Sc3RuAg2 (space group P4/mmm), +1% [001] uniaxial strain / HSE06 hybrid DFT / minimum optical phonon frequency ω_min at the Γ point (imaginary modes negative): 76.56 cm⁻¹
TiNbAu (space group P4/nmm), +0.8% [100] uniaxial strain / DFT (PBEsol) / minimum optical phonon frequency ω_min at the Γ point (imaginary modes negative): 82.34 cm⁻¹
Ta2VCo2Mo (space group C2/m) / PET-OMat-S (machine-learned potential) / minimum optical phonon frequency ω_min at the Γ point (imaginary modes negative): 57.63 cm⁻¹
MgCdSi2P4 (space group I-4) / r2SCAN meta-GGA / minimum optical phonon frequency ω_min at the Γ point (imaginary modes negative): 92.03 cm⁻¹ / orientation-averaged phonon thermal conductivity at room temperature: 13.43 W/m-K / phonon thermal conductivity κ_ph in the plane normal to c at room temperature: 13.65 W/m-K / κ_ph ∥ c at room temperature: 12.98 W/m-K / direction-averaged lattice contribution to the thermal conductivity at room temperature with every element isotopically pure: 13.80 W/m-K
ZrTi3Ag4 (space group P4mm) / PET-MAD-S 1.6 (machine-learned potential) / minimum optical phonon frequency ω_min at the Γ point (imaginary modes negative): 54.82 cm⁻¹
RhCu2Ga (space group P4/mmm), [110] axis strained by +3%, remaining dimensions unchanged / r2SCAN meta-GGA / minimum optical phonon frequency ω_min at the Γ point (imaginary modes negative): 136.4 cm⁻¹
BaSeO3 (space group P21/m) / r2SCAN meta-GGA / minimum optical phonon frequency ω_min at the Γ point (imaginary modes negative): 69.87 cm⁻¹ / orientation-averaged phonon thermal conductivity at room temperature: 2.085 W/m-K / direction-averaged lattice contribution to the thermal conductivity at room temperature with every element isotopically pure: 2.102 W/m-K
Sc4SSe3Te2 (space group R3m), at the lattice parameters of In4SSe3Te2 / r2SCAN+D3(BJ) / minimum optical phonon frequency ω_min at the Γ point (imaginary modes negative): 14.89 cm⁻¹
HfPtS4 (space group P-3m1), -1% equibiaxial strain in (0001) / optB88-vdW / minimum optical phonon frequency ω_min at the Γ point (imaginary modes negative): 20.18 cm⁻¹
Mg2IrSi2 (space group P4/mbm) / PET-OMAD-S (machine-learned potential) / minimum optical phonon frequency ω_min at the Γ point (imaginary modes negative): 45.71 cm⁻¹
MgHg2ZnS4 (space group P3m1) / DFT (PBEsol) / minimum optical phonon frequency ω_min at the Γ point (imaginary modes negative): 21.80 cm⁻¹ / orientation-averaged phonon thermal conductivity at room temperature: 1.840 W/m-K / phonon thermal conductivity κ_ph in the plane normal to c at room temperature: 2.357 W/m-K / direction-averaged lattice contribution to the thermal conductivity at room temperature with every element isotopically pure: 1.877 W/m-K
AgMnO2 (space group C2/m) / HSE06 hybrid DFT (remark: not the ground state) / minimum optical phonon frequency ω_min at the Γ point (imaginary modes negative): 82.30 cm⁻¹
Na2CdSiS3Te (space group Cm) / DFT (PBEsol) / minimum optical phonon frequency ω_min at the Γ point (imaginary modes negative): 49.76 cm⁻¹ / average high-frequency dielectric constant: 5.324 / polarization-averaged long-wavelength refractive index: 2.307
SnPbGe3Si3 (space group Pm), +2% biaxial strain in (001), no Poisson relaxation / DFT (PBEsol) / minimum optical phonon frequency ω_min at the Γ point (imaginary modes negative): 40.75 cm⁻¹
TiCoAl5 (space group P4/mmm) / HISS / minimum optical phonon frequency ω_min at the Γ point (imaginary modes negative): 202.7 cm⁻¹
Ti2N2S (space group I4/mmm) / HSE06 hybrid DFT / minimum optical phonon frequency ω_min at the Γ point (imaginary modes negative): 79.06 cm⁻¹